DFT results

formula	space group	system	method	result
hexagonal yttrium fluorosulfide	-	valence-band holes	HSE06 + spin-orbit coupling	Seebeck coefficient at 300 K (doping 1e+18 per cm³) 497 μV/K; Seebeck coefficient at 300 K (doping 1e+19 per cm³) 305 μV/K; Seebeck coefficient at 300 K (doping 1e+20 per cm³) 155 μV/K; Seebeck coefficient at 300 K (doping 1e+21 per cm³) 46 μV/K
Os₄CeP₁₂	Im3̄	calculated at 300 K	DFT-r2SCAN	frequency below which heat is carried (50%) 56 cm-1; frequency below which heat is carried (90%) 145 cm-1